First-principles data

Crystal & Case & Functional & Remark & Result \\
\hline
[Zn(H$_2$O)$_6$]²⁺ + Cl⁻ = [ZnCl(H$_2$O)$_5$]⁺ + H$_2$O in aqueous solution & - & ωB97M-V/SMD//B3LYP-D4 with 12 explicit outer waters plus a DLPNO-CCSD(T) correction found without them & the same calculation in ωB97M-V/SMD missed its lab check; the method's mean absolute error on like measurements is 2.3 log units & base-10 logarithm of the binding constant K at 25 °C 1.2 \\
[Zn(H$_2$O)$_6$]²⁺ + C$_6$H$_4$N$_3$⁻ = [Zn(C$_6$H$_4$N$_3$)(H$_2$O)$_5$]⁺ + H$_2$O (aqueous) & ligand, in any protonation state: benzotriazole & LC-ωPBE-D3(BJ)/SMD//B3LYP-D4 with no outer waters & the same calculation in ωB97M-V/SMD missed its lab check; the method's mean absolute error on like measurements is 8.8 log units & base-10 logarithm of the binding constant K at 25 °C 7.7 \\
reaction [Ru(H$_2$O)$_6$]³⁺ + NO$_2$⁻ ⇌ [Ru(NO$_2$)(H$_2$O)$_5$]²⁺ + H$_2$O in aqueous solution & ligand, in any protonation state: nitrite & ωB97M-V/SMD//B3LYP-D4 with no outer waters & this method missed its lab check; the method's mean absolute error on like measurements is 8.1 log units & base-10 logarithm of the binding constant K at 25 °C 14.3; standard reaction Gibbs energy at 25 °C -81.7 kJ mol⁻¹ \\
[Ni(NH$_3$)(H$_2$O)$_5$]²⁺ + NH$_3$ ⇌ [Ni(NH$_3$)$_2$(H$_2$O)$_4$]²⁺ + H$_2$O in water & - & r²SCAN-D4/SMD//B3LYP-D4 with no outer waters & the same calculation in ωB97M-V/SMD missed its lab check; the method's mean absolute error on like measurements is 8.8 log units & base-10 logarithm of the binding constant K at 25 °C 5.4 \\
reaction of [Sn(H$_2$O)$_5$]²⁺ with C$_3$H$_3$N$_2$⁻ in water to give [Sn(C$_3$H$_4$N$_2$)(OH)(H$_2$O)]⁺ and 3 H$_2$O & ligand, in any protonation state: imidazole & ωB97M-V/SMD//B3LYP-D4 with 12 explicit outer waters plus a DLPNO-CCSD(T) correction found without them & the same calculation in ωB97M-V/SMD missed its lab check; the method's mean absolute error on like measurements is 2.3 log units & base-10 logarithm of the binding constant K at 25 °C 17.7 \\
aqueous-phase conversion of [Ru(H$_2$O)$_6$]³⁺ to [Ru(C$_2$H$_6$O$_2$)(H$_2$O)$_4$]³⁺ by uptake of neutral C$_2$H$_6$O$_2$ and loss of 2 H$_2$O & ligand, in any protonation state: ethylene glycol & ωB97M-V/SMD//B3LYP-D4 with 12 explicit outer waters & this method missed its lab check; the method's mean absolute error on like measurements is 1.8 log units & base-10 logarithm of the binding constant K at 25 °C 0.9; standard reaction Gibbs energy at 25 °C -5.0 kJ mol⁻¹ \\
[Zn(H$_2$O)$_6$]²⁺ + C$_6$H$_5$O⁻ = [Zn(C$_6$H$_5$O)(H$_2$O)$_5$]⁺ + H$_2$O (aqueous) & ligand, in any protonation state: phenolate & ωB97M-V/SMD//B3LYP-D4 with no outer waters & this method missed its lab check; the method's mean absolute error on like measurements is 8.1 log units & base-10 logarithm of the binding constant K at 25 °C 8.2; standard reaction Gibbs energy at 25 °C -47.1 kJ mol⁻¹ \\
[Cu(H$_2$O)$_6$]²⁺ + NO$_3$⁻ = [Cu(NO$_3$)(H$_2$O)$_5$]⁺ + H$_2$O (aqueous) & ligand, in any protonation state: nitrate & PBE0-D3(BJ)/SMD//B3LYP-D4 with 12 explicit outer waters & the same calculation in ωB97M-V/SMD missed its lab check; the method's mean absolute error on like measurements is 2.2 log units & base-10 logarithm of the binding constant K at 25 °C 1.8 \\